First-principles data

Compound; Symmetry; Case; Functional; Result
Zn2CuMg; Cmmm, #65; -; hybrid DFT (HSE06); "DOS near EF (about ±0.2 eV) 0.279 states/eV per atom; average vF 11.63 10⁵ m/s"
AlInHf2; I-4m2, #119; -; SCAN; "DOS near EF (about ±0.2 eV) 0.390 states/eV per atom; average vF 3.724 10⁵ m/s"
Mo2Ag2Cu; I4mm; +2.4% uniaxial strain along [001], other dimensions held; vdW-DF-cx; "DOS near EF (about ±0.2 eV) 0.715 states/eV per atom; E_strained − E_unstrained 6.365 meV/atom; tension-positive uniaxial stress 5.001 GPa"
Ta3W3N4; P4mm; -; DFT-LDA; DOS near EF (about ±0.2 eV) 0.289 states/eV per atom
AlCuCo2; Fm-3m, #225; -; r2SCAN-L; "DOS near EF (about ±0.2 eV) 1.126 states/eV per atom; average vF 2.209 10⁵ m/s; degree of spin polarisation around EF -75.67 %; largest single-site spin moment (m_max) 0.695 μ_B"
Al2PdHf; P4/mmm, #123; -; rev-vdW-DF2; "DOS near EF (about ±0.2 eV) 0.416 states/eV per atom; average vF 6.139 10⁵ m/s"
In3Pd2; P-3m1, #164; under uniaxial strain of +2.4% in the [0001] direction; hybrid DFT (HSE06); "DOS near EF (about ±0.2 eV) 0.244 states/eV per atom; tension-positive uniaxial stress 2.270 GPa"
Sc3Mn2Pd; P4/mmm; -; hybrid DFT (HSE06); "DOS near EF (about ±0.2 eV) 0.569 states/eV per atom; degree of spin polarisation around EF -7.44 %; largest single-site spin moment (m_max) 4.409 μ_B"
Zn2CaBaGe2; P-3m1, #164; -; AM05; DOS near EF (about ±0.2 eV) 0.190 states/eV per atom
Ir2SrAs2; I4/mmm, #139; -; OFR2; DOS near EF (about ±0.2 eV) 0.416 states/eV per atom
NbZnCu4; F-43m; -; DFT (PBEsol); "DOS near EF (about ±0.2 eV) 0.843 states/eV per atom; shear modulus (VRH average) 61.58 GPa; VRH Young's modulus 164.6 GPa; elastic constant C11 221.4 GPa; elastic constant C12 141.1 GPa; elastic constant C44 82.00 GPa"
SnCu2S3; Imm2, #44; -; rSCAN; DOS near EF (about ±0.2 eV) 0.042 states/eV per atom
GaMo2C MAX phase; -; +2% biaxial (0001) strain at constant perpendicular cell length; DFT (r2SCAN); "DOS near EF (about ±0.2 eV) 0.567 states/eV per atom; E_strained − E_unstrained 13.05 meV/atom; mean biaxial stress (tension positive) 7.597 GPa"
VWC2; Pmm2, #25; -; hybrid DFT (HSE06); "DOS near EF (about ±0.2 eV) 0.554 states/eV per atom; average vF 3.547 10⁵ m/s; shear modulus (VRH average) 206.6 GPa; VRH Young's modulus 520.1 GPa; Poisson's ratio νH in the Hill approximation 0.259; longitudinal sound velocity vl (polycrystalline) 7.559 km/s"
SnNi2Ta2; Cmmm, #65; -; hybrid DFT (HSE06); DOS near EF (about ±0.2 eV) 0.484 states/eV per atom
CuAg2GeS4; I-4, #82; -; DFT (PBEsol); DOS near EF (about ±0.2 eV) 0.672 states/eV per atom